r²SCAN+rVV10 predicts that the reaction (O)2Si(OEt)2* + H2O → (O)2Si(OH)(OEt)* + EtOH (co-reactant's ligand exchange; following O-H* + Si(OEt)4 → O-Si(OEt)3* + EtOH and then O-H* + O-Si(OEt)3* → (O)2Si(OEt)2* + EtOH; the grafted Si is bonded to two O of the surface) on a-SiO2 slab with a surface OH concentration of 4.1 per nm² (1.45 nm² cell) (remark: one patch of a glass that a learned potential made) has a ΔE_ZPE for the forward barrier from the adsorbed state of -0.09 eV, a zero-point energy correction to the transition-state energy relative to the separated reactants of 0.01 eV, a change in zero-point energy upon adsorption, before any reaction of 0.09 eV and a zero-point energy correction to the reaction energy (separated reactants to separated products) of 0.03 eV.
PBEsol ΔSCF on r²SCAN geometries gives an O atom (bonded to 3 Al at 1.78 to 1.84 Å; 4.8 Å into the amorphous Al2O3 from the electrode's outer plane) in a stack of pair of Pt(111) electrodes separated by amorphous Al2O3 (remark: atoms' shifts narrowly missed their lab check; one small model of the interface; the shift's zero is unsure by a few tenths of an eV) an O 1s CLS vs. mean BE in a-Al2O3 at 3–5.5 Å from the metal of 0.20 eV, an initial-state shift of the oxygen 1s binding energy from its average in the amorphous Al2O3 at distances of 3 to 5.5 Å from the metal of 0.05 eV and an O 1s final-state shift vs. the mean BE in a-Al2O3 at 3–5.5 Å from the metal of 0.15 eV.
binary-encounter-Bethe (BEB) theory on G0W0 levels//ωB97X-D3(BJ) gives gaseous SrBr2 (name: strontium dibromide) (remark: not checked against measurements) a total ionisation cross section σ_ion for 70 eV electrons of 13.2 Å², a total ionisation cross section σ_ion for 100 eV electrons of 11.9 Å², a total ionisation cross section σ_ion for 200 eV electrons of 8.55 Å², a total ionisation cross section σ_ion for 500 eV electrons of 4.64 Å² and a total ionisation cross section σ_ion for 1000 eV electrons of 2.72 Å².
PBEsol with a finer k-mesh on r²SCAN+rVV10 geometries gives a wurtzite Al0.67Sc0.33N(0001) thin-film capacitor with its top and bottom Mo(110) electrodes shorted together (8 cation planes thick, ordered alloy with zigzag chains of the rarer cation, bcc Mo strained to fit the film, abrupt single-domain model, with Ta in place of the metal of the electrode's first plane at its top interface, polarized away from the top interface) (remark: the same calculation in HSE06 missed its lab check) a Schottky barrier for electrons Φ_Bn (P away from the contact) of 0.56 eV, an n-type SBH (polarization into the interface) of 1.20 eV, a Φ_p (P pointing away from the interface) of 2.32 eV and a hole injection barrier at the electrode to which the polarization points of 1.68 eV.
r²SCAN+rVV10 gives SiH2Cl2 adsorbed on bare β-Si3N4(10-10) (coverage 0.76 per nm², intact) (remark: not checked against measurements; at best metastable, as a reacted form is lower in r2SCAN+rVV10) an adsorbate binding energy E_b (more negative = stronger binding) of -1.03 eV.
G0W0@ωB97X-D3(BJ)//ωB97X-D3(BJ) gives gaseous InMe2(NHtBu) (name: (tert-butylamido)dimethylindium) an E_B of occupied level 1 (numbered from the HOMO, degenerate levels grouped) of 8.1 eV.
r²SCAN gives SrO (strontia) (Fm-3m) a net Bader charge of Sr on the site with 6 O nearest neighbors of 1.52 e and a net Bader charge of O on the site with 6 Sr nearest neighbors of -1.52 e.
HSE06-D3(BJ)//r²SCAN+rVV10 predicts that the reaction Ga(C2H5)2* → GaC2H5* + H* + C2H4(g) (β-hydride elimination; the group's β H atom goes to a surface Ge atom that is three or more bonds from its site) at the two atoms of one dimer (Ge-Ga(C2H5)2 and Ge-H) on otherwise bare Si(001) 2×1 surface whose outermost layer is Ge (2.36 nm² cell) (remark: its k-points omit Γ, so the gap may be too wide; the surface rearranged as it relaxed) has a theoretical thin-slab band gap including surface states before the reaction of 1.27 eV, an energy of the slab's highest occupied state with respect to vacuum prior to reaction of -5.23 eV, a slab LUMO energy relative to vacuum before the reaction step of -3.96 eV, a theoretical band gap E_g of the thin slab with surface states at the transition-state geometry of 1.27 eV, a theoretical post-reaction bandgap of the thin slab with surface states included and any volatile product desorbed of 1.29 eV and a slab HOMO energy vs. vacuum after reaction (any gas-phase product removed) of -5.25 eV.
r²SCAN predicts that O trapped at a vacancy of N in Ti2CN (I41/amd) (O next to 6 Ti) has a d_min(O-Ti) of 2.22 Å and a distance from O to the nearest ideal N lattice site (vacant) of 0.00 Å.
rev-vdW-DF2 gives SiH2Cl2 adsorbed on the Si-terminated (011) surface of MnP-type RhSi (axes b < a < c) with 10.1 F per nm² adsorbed beforehand (1.58 nm² cell) (remark: the surface itself rearranges; the layer rearranges into a lower form than its reference; the layer has a lower arrangement that the search missed; may include a further rebuilding of the surface) a net charge of the adsorbed species by Bader analysis of 0.13 e, a work function change upon adsorption, ΔΦ of -0.20 eV and a highest harmonic vibrational frequency of the adsorbate of 2252 cm^-1.
PBEsol ΔSCF on r²SCAN+rVV10 geometries predicts that an N atom (in H3N2; bonded to 2 H and N, and to Ta of the surface) of the adsorbed product of the step N2H4 → NHNH2* + H* (N2H4 dissociates at a bond to H) on pristine Ta(110) (coverage 0.81 per nm²) (remark: not checked against measurements; the product may have lower forms) has a work-function-corrected N 1s BE shift (adsorbate-free surface Φ added) relative to N bonded to 2 H and N in gas-phase N2H4 of -0.62 eV.
RPBE ΔSCF on r²SCAN+rVV10 geometries gives a surface Co atom (bonded to 7 Si, and to W of the adsorbate; 0.7 Å below the adsorbate-free surface's top heavy atom) beside intact adsorbed WOCl4 on bare CoSi2(111) slab whose topmost trilayer is Si–Co–Si (coverage 0.91 per nm²) (remark: its lab check passed, but had no case like this; partly dissociated, with a bond stretched by over 18%; at best metastable, as a reacted form is lower) a Co 2p3/2 binding energy shift relative to the substrate peak of -0.02 eV.
PBEsol on r²SCAN+rVV10 geometries gives an orthorhombic (Pca2_1) Hf0.5Zr0.5O2(001) ferroelectric capacitor with Mo(110) electrodes at zero bias (8 cation planes thick, ordered alloy, at +1% biaxial strain, bcc Mo strained to fit the film, abrupt single-domain model, polarization counted from cubic fluorite) (remark: the same calculation in r2SCAN+rVV10 missed its lab check; includes any change in the interface's bonding) an n-type Schottky barrier for P away from the electrode relative to P toward it of 0.17 eV.
r²SCAN-D4/SMD//B3LYP-D4 predicts that the aqueous cleavage of the B-O bond of B(OH)F-OSi(OH)3 (a cluster model of borosilicate glass) by water (helped by H3PO4) (3 further explicit waters, etchant at 1 mol/L, associative path) (remark: this method missed its lab check; rough, as its top isn't a saddle) has a free energy of activation ΔG_act (25 °C, max. rise from reactants or any prior minimum, even off-path) of 47.5 kJ mol⁻¹ and a log10 of the Eyring rate constant per bond (s⁻¹) at 25 °C and 1 M etchant of 4.5.
DD-r²SCAN predicts that an O monovacancy neighboring an Al-for-Ga substitution (V_O–Al_Ga) in β-gallia (C2/m) (on the Ga site with 6 O neighbours at a mean 2.00 Å and the O site with 3 Ga neighbours at a mean 1.87 Å, net spin 1 μB at charge +1 and 0 μB at charge 0, in a metastable form at charge +1) (remark: one charge is never the lowest (negative U); the pair isn't bound at some charges; such values missed their lab check) has a reorganization energy in charge state +1, from the optimized geometry of charge state 0 of 1.38 eV, a S (q = +1, from the q = 0 geometry) of 45, an effective phonon energy ħΩ in charge state +1, along the +1/0 configuration coordinate of 26 meV, a reorganization energy in charge state 0, from the optimized geometry of charge state +1 of 1.52 eV, a S (q = 0, from the q = +1 geometry) of 41 and an effective phonon energy ħΩ in charge state 0, along the +1/0 configuration coordinate of 32 meV.
transition-state theory on r²SCAN+rVV10 with PBEsol's prefactor predicts that Sb adatom at a close-packed Nb(110) step (remark: this method missed its lab check on barriers; the program warned about an electronic state; the slab's magnetism may be an artefact) has a per-path rate constant for interlayer hopping down the step at 25 °C of 8.4e-07 s⁻¹, a per-path rate constant for interlayer hopping down the step at 100 °C of 0.0041 s⁻¹, a per-path rate constant for interlayer hopping down the step at 250 °C of 67 s⁻¹ and a per-path rate constant for interlayer hopping down the step at 400 °C of 14000 s⁻¹.
binary-encounter-Bethe (BEB) theory on Hartree-Fock orbitals with an ωB97M-V threshold gives gaseous W(PF3)4 (name: tetrakis(trifluorophosphine)tungsten) (remark: not checked against measurements) a Maxwellian EII rate coefficient at kT_e = 2 eV of 6.6e-16 m³/s, a Maxwellian EII rate coefficient at kT_e = 3 eV of 4.2e-15 m³/s, a Maxwellian EII rate coefficient at kT_e = 5 eV of 2.4e-14 m³/s and a Maxwellian EII rate coefficient at kT_e = 10 eV of 1.3e-13 m³/s.
ωB97M-V//r²SCAN+rVV10 gives the reaction Ge-H* + Ta(NMe2)5 → Ge-NMe2* + TaH(NMe2)4 (ligand's swap with surface hydrogen) on H-covered Ge(100)-(2×1) at 1 ML (one H per dimer atom) (1.28 nm² cell) (remark: not checked against measurements; the saddle covers only part of the step) a kinetic barrier, largest minimum-to-TS energy rise of 1.33 eV, a transition state energy with respect to the isolated reactants of 0.33 eV, a backward barrier, largest climb from a minimum to a saddle of 0.73 eV and an overall activation energy, largest rise from any state to a later one, with desorption included of 1.43 eV.
HSE06-D3(BJ)//r²SCAN+rVV10 gives the etch step (*Si)Si(OH)3 + H(g) → *Si• + SiH(OH)3(g) (H• breaking the last Si-Si back bond) on Si(111) surface with each topmost Si atom bonded to one H atom (1.15 nm² cell) (remark: this method missed its lab check on barriers; a lower path may exist; a state is metallic, and so sensitive to the k-mesh; its electronic state is in doubt; semilocal DFT tends to lower or remove radicals' barriers) a barrier height relative to the separated reactants of 0.80 eV.
ωB97M-V/SMD//B3LYP-D4 predicts that the second intermediate in the aqueous cleavage of the Si-O bond of Si(OH)3-OH by water (helped by HF) (3 further explicit waters, etchant at 1 mol/L, associative path; at this point: adduct) has a Wiberg bond index (WBI) for the Si-O bond to the departing group of 0.52, an intrinsic atomic orbital (IAO) charge on the Si center of 1.88 e and an IAO charge on the leaving O of -0.84 e.
PBEsol gives polar orthorhombic (Pca21) ZrO2 with Ge on 6.25% of the cation sites and Ce on 6.25% of the cation sites (stress-free, one quasi-random Zr28Ge2Ce2O64 cell) (remark: not checked against measurements) a unit-cell dimension a of 5.290 Å, a b lattice parameter of 5.068 Å and a lattice constant c of 5.082 Å.
HSE06 gives Ti on Hf's site in HfO2 (Pca21) (charge +1, spin 1/2, about C1 symmetry, nucleus: Hf with 7 O at 2.03 to 2.26 Å, 2.26 Å from the atom with the most spin) (remark: hardly checked against measurements for such a metal; a lower, rearranged state exists; the electron may be partly the host's own; the isotropic part lacks core polarization) a ¹⁷⁷Hf principal hyperfine coupling constant (smallest in magnitude) of -7.76 MHz, a ¹⁷⁷Hf A-tensor eigenvalue of intermediate magnitude of -8.68 MHz and a ¹⁷⁷Hf A-tensor eigenvalue of largest magnitude of -9.06 MHz.
r²SCAN with semicore states gives an O atom (bonded to 2 In and 1 Ga at 1.83 to 2.22 Å) in a-InGaZnO (In:Ga:Zn = 3:2:1) (defect-free, quenched sample 6) (remark: such values missed their lab check; a learned potential made the glass) an electric quadrupole coupling constant C_Q of the O-17 nucleus of 5.12 MHz.
r²SCAN gives a Sb-for-Si substitution (Sb_Si) in RuSi (ruthenium monosilicide) (Pm-3m) (remark: not checked against measurements) a dissolution energy of Sb with elemental bulk Sb and Si as reference states of 3.05 eV.